{"formula": "Hf2ZrTi2S10", "case": "free-standing 2D crystal, uniaxial strain of +1% in the sheet plane, transverse to the shortest primitive vector, no Poisson relaxation", "xc": "SevenNet-l3i5 (machine-learned potential)", "total energy per atom referenced to zero strain [meV/atom]": 0.788, "σ2D (uniaxial, tensile positive) [N/m]": 0.679}
{"formula": "Y2Sc3N5", "sg": "C2/m", "case": "-0.75% isotropic strain within the (001) plane", "xc": "PET-MAD-S 1.6 (machine-learned potential)", "total energy per atom referenced to zero strain [meV/atom]": 1.776, "half-trace of the in-plane stress tensor (compression negative) [GPa]": -3.049}
{"formula": "TaRu3", "sg": "Pm-3m", "case": "ε_[110] = +1%, uniaxial", "xc": "r2SCAN meta-GGA", "remark": "doubtful: the k-mesh, or the interpolation on it, may be too coarse", "total energy per atom referenced to zero strain [meV/atom]": 1.475, "uniaxial tensile stress (negative in compression) [GPa]": 3.465}
{"formula": "BaB2ZrO6", "sg": "R-3", "case": "-1% isotropic strain within the (0001) plane", "xc": "PET-OMAD-S+D3(BJ) (machine-learned potential)", "total energy per atom referenced to zero strain [meV/atom]": 1.609, "half-trace of the in-plane stress tensor (compression negative) [GPa]": -1.942}
{"formula": "ZnSnF6", "sg": "Pm", "case": "under biaxial strain of -4.5% in the (100) plane, other dimensions fixed", "xc": "DFT (PBE)", "remark": "doubtful", "total energy per atom referenced to zero strain [meV/atom]": 23.89}
{"formula": "ordered Ge0.75Si0.25", "sg": "R-3m", "case": "+3% isotropic strain within the (0001) plane", "xc": "Tersoff (force field)", "total energy per atom referenced to zero strain [meV/atom]": 22.38, "half-trace of the in-plane stress tensor (compression negative) [GPa]": 5.185}
{"formula": "In3Al4P3As4", "sg": "R3m", "case": "+1.6% isotropic strain within the (0001) plane", "xc": "GFN1-xTB (tight binding)", "total energy per atom referenced to zero strain [meV/atom]": 3.914, "half-trace of the in-plane stress tensor (compression negative) [GPa]": 1.647}
{"formula": "WMo3S6Se2", "sg": "P3m1", "case": "+3% isotropic strain within the (0001) plane", "xc": "GFN1-xTB (tight binding)", "remark": "doubtful: it relaxed to a cell whose proportions differ from the given one's by over 8%", "total energy per atom referenced to zero strain [meV/atom]": 17.92, "half-trace of the in-plane stress tensor (compression negative) [GPa]": 5.088}
{"formula": "BaCaTi2O6", "sg": "P4/mmm", "case": "ε_[001] = -1%, uniaxial", "xc": "PET-OMAD-S (machine-learned potential)", "total energy per atom referenced to zero strain [meV/atom]": 1.021, "uniaxial tensile stress (negative in compression) [GPa]": -2.800}
{"formula": "Sr2MgWO6", "sg": "I4/m", "case": "-0.8% uniaxial strain along [001]", "xc": "DFT (PBEsol)", "total energy per atom referenced to zero strain [meV/atom]": 0.560, "uniaxial tensile stress (negative in compression) [GPa]": -1.648}
{"formula": "KLiNb2O6", "sg": "R3", "case": "-2% isotropic strain within the (0001) plane", "xc": "MACE-MPA-0 (machine-learned potential)", "total energy per atom referenced to zero strain [meV/atom]": 8.297, "half-trace of the in-plane stress tensor (compression negative) [GPa]": -4.373}
{"formula": "TaMnCoAl", "sg": "F-43m", "case": "ε_[110] = -0.75%, uniaxial", "xc": "DFT (PBE)", "total energy per atom referenced to zero strain [meV/atom]": 0.729, "uniaxial tensile stress (negative in compression) [GPa]": -2.377}